DFT results

Within PET-OMAD-S (machine-learned potential), Sr6IrO (P-31m) (+0.8% uniaxial strain along [0001]) is found to have a strain energy per atom of 0.447 meV per atom and a uniaxial stress (tension positive) of 0.454 GPa.

Within PET-MAD-S 1.6 (machine-learned potential), Pb₂CdSSe₂ (I4mm) (+1.6% biaxial strain in the (001) plane, other dimensions held) is found to have a strain energy per atom of 4.888 meV per atom and an average in-plane stress (tensile positive) of 1.749 GPa.

Within PET-OMat-S+D3(BJ) (machine-learned potential), C₆Br₄O₆Ru₂ (C2/m) (+3.6% shear strain between [100] and [010]) is found to have a strain energy per atom of 0.286 meV per atom and a tangential stress of 0.123 GPa.

ZrIr₇ (Fm3̄m) (-1% uniaxial strain along [110]) was studied in PET-OMat-S (machine-learned potential), where its strain energy per atom equals 2.217 meV per atom and its uniaxial stress (tension positive) equals -4.798 GPa.

Hg₃SSe₂ (P3m1) (-2% uniaxial strain along [0001]) was studied in r2SCAN meta-GGA, where its strain energy per atom equals 2.137 meV per atom and its uniaxial stress (tension positive) equals -1.164 GPa.

Within PET-MAD-S 1.6+D3(BJ) (machine-learned potential), Ca₂AuO₂I (R3̄m) (+1.5% biaxial strain in the (10-10) plane, other dimensions held) is found to have a strain energy per atom of 3.993 meV per atom and an average in-plane stress (tensile positive) of 1.951 GPa.

C₃H₁₂AlN (R3m) (+3.6% biaxial strain in the (11-20) plane) was studied in DFT-LDA, where its strain energy per atom equals 0.137 meV per atom and its average in-plane stress (tensile positive) equals 0.174 GPa.

Within DFT (PBEsol), CdSiO3 (P21/c) (-1% uniaxial strain along [010]) is found to have a strain energy per atom of 0.643 meV per atom and a uniaxial stress (tension positive) of -1.609 GPa.

ZrAu₄ (I4/m) (+2% biaxial strain in the (001) plane, other dimensions held) was studied in EAM (force field), where its strain energy per atom equals 11.72 meV per atom and its average in-plane stress (tensile positive) equals 4.789 GPa.

Within DFT (PBEsol), Co₁₀NiPtAl₄ (Imm2) (-4.5% uniaxial strain along [100]) (remark: doubtful) is found to have a strain energy per atom of 18.09 meV per atom.

rock-salt ScN (+0.75% biaxial strain in the (110) plane) was studied in r2SCAN meta-GGA, where its strain energy per atom equals 1.974 meV per atom and its average in-plane stress (tensile positive) equals 3.657 GPa.

Within PET-MAD-S 1.6 (machine-learned potential), MgCdHg₂Se₄ (P1̄) (-1.2% biaxial strain in the (010) plane) is found to have a strain energy per atom of 0.941 meV per atom and an average in-plane stress (tensile positive) of -0.474 GPa.